LDA run on I3Pu, 2D sheet finished: largest single-site spin moment (m_max) = 4.907 μB
AK13 run on Mg2SeTe in Cm, Cm order finished: hole effective mass m_h* harmonically averaged over directions = 0.882 mₑ
rVV10 run on hexagonal Ge4N2PbZn in P-6m2 finished: N(E) within ~0.2 eV of E_F = 0.376 states/eV per atom
PBEsol run on orthorhombic FeNi3Pd in Cmcm finished: N(E) within ~0.2 eV of E_F = 0.933 states/eV per atom, spin polarization near the Fermi level = -65.43 %, largest single-site spin moment (m_max) = 2.893 μB
r²SCAN run on tetragonal Se2TeZn3 in I-4m2, under uniaxial strain of +1% in the [100] direction finished: absorption edge at α = 10 μm⁻¹ = 3.003 eV, reflectivity at 589 nm = 23.57 %, optical constant n at 589 nm = 2.874, extinction coefficient at 589 nm = 0.182, optical constant n at 193 nm = 1.804, extinction coefficient at 193 nm = 2.182
DD-RSH-CAM run on triclinic C16H4F6P2Se2 in P-1 finished: calculated lowest direct bandgap = 3.056 eV
PBEsol run on rhombohedral BaGeO8S2 in R-3m (remark: doubtful) finished: electron effective mass = 1.25 mₑ
LDA run on rhombohedral AuO2Sr in R-3m finished: atomic volume = 18.7 A^3/atom